Q: What does PBE0-D3(BJ) give for the gas-phase reaction GeF4(OMe2) → GeF4 + Me2O (remark: not checked against measurements)?
A: The bond dissociation enthalpy at 298 K is 36.5 kJ/mol and the reaction entropy at 298 K and 1 bar is 145 J/(mol K).

Q: What does RPBE//r2SCAN+rVV10 give for H2O adsorbed on a full inhibitor layer of (dimethylamino)trimethylsilane (bound by SiMe3(NMe2) → SiC3H9* + C2H6N*; 1.3 per nm²) on clean C54-TiSi2(001) (1.57 nm² cell) (remark: r2SCAN+rVV10 missed its lab check on layers' densities and losses; the slab has a lower form)?
A: The molecular adsorption energy (negative if bound) is -0.08 eV.

Q: What does B2GP-PLYP-D3(BJ)//ωB97X-D3(BJ) give for the reaction CoF2(NH2)(g) → CoF2(g) + NH2(g) (remark: not checked against measurements)?
A: The bond dissociation energy at 0 K is 1.40 eV.

Task: estimate the r2SCAN+rVV10 result for Ga_Te in free-standing monolayer GaTe (remark: such values missed their lab check).
Answer: transition level above valence band (0/-1) 0.89 eV, transition level below conduction band (0/-1) 0.95 eV and transition level relative to the vacuum level (0/-1) -4.64 eV